DFT results

Ta2O5(100) [C2/c]/1L-MoS2 interface by r2SCAN+rVV10 (remark: this method missed its lab check) -> out-of-plane static εr of the film 28.0
Pca21 ZrO2(100) on Fm-3m Cu(100) by r2SCAN+rVV10 (remark: this method missed its lab check) -> out-of-plane static εr of the film 21.0
R-3c Al2O3(0001) on Fm-3m Ni(111) by r2SCAN+rVV10 (remark: this method missed its lab check) -> out-of-plane static εr of the film 11.3
P41212 SiO2(100) on Pm-3m FeCo(110) by r2SCAN+rVV10 (remark: this method missed its lab check) -> out-of-plane static εr of the film 4.11
BiOCl(001) [P4/nmm]/RuO2(110) [P42/mnm] interface by r2SCAN+rVV10 (remark: this method missed its lab check) -> out-of-plane static εr of the film 11.8
Fm-3m ZrO2(111), distorted by relaxation, on Fm-3m TaN(100) by r2SCAN+rVV10 (remark: it rests on a soft mode; this method missed its lab check) -> out-of-plane static εr of the film 39.9
LaOCl(001) [P4/nmm]/Cu(100) [Fm-3m] interface by r2SCAN+rVV10 (remark: this method missed its lab check) -> out-of-plane static εr of the film 10.5
Al2O3(100) [C2/m]/Fe(100) [Im-3m] interface by r2SCAN+rVV10 (remark: this method missed its lab check) -> out-of-plane static εr of the film 8.11
LaAlO3(01-12) [R-3c]/Ir(100) [Fm-3m] interface by r2SCAN+rVV10 (remark: this method missed its lab check) -> out-of-plane static εr of the film 26.1
Mg(OH)2(0001) [P-3m1]/RuAl(110) [Pm-3m] interface by r2SCAN+rVV10 (remark: this method missed its lab check) -> out-of-plane static εr of the film 4.05
P3221 SiO2(10-10) on P63mc MoN(11-20) by r2SCAN+rVV10 (remark: this method missed its lab check) -> out-of-plane static εr of the film 4.60
HfO2(110) [Fm-3m] (distorted by relaxation)/RuAl(110) [Pm-3m] interface by r2SCAN+rVV10 (remark: it rests on a soft mode; this method missed its lab check) -> out-of-plane static εr of the film 30.8
ScAl3N4(010) [Cm]/1L-WS2 interface by r2SCAN+rVV10 (remark: this method missed its lab check) -> out-of-plane static εr of the film 9.16
ZrO2(001) [P42/nmc]/Nb(100) [Im-3m] interface by r2SCAN+rVV10 (remark: this method missed its lab check) -> out-of-plane static εr of the film 17.5
C2/c Y2SiO5(11-1) on P63/mmc Ru(10-11) by r2SCAN+rVV10 (remark: this method missed its lab check) -> out-of-plane static εr of the film 11.5
C(100) [Fd-3m]/VN(100) [Fm-3m] interface by r2SCAN+rVV10 (remark: carriers leaked into the film; this method missed its lab check) -> out-of-plane static εr of the film 5.82